compound & case & theory & remark & fraction of the a-axis ionic permittivity due to the soft mode & fractional soft-mode contribution to ε$_{ion}$ along b \\
\hline
BiScO$_3$ perovskite & stress-free, space group R3c, pseudocubic axes a ≤ b ≤ c & GGA-PBEsol & the same calculation in r2SCAN+rVV10 missed its lab check; the cell is polar, so this may be a frozen ferroelectric's response & 0.26 & 0.26 \\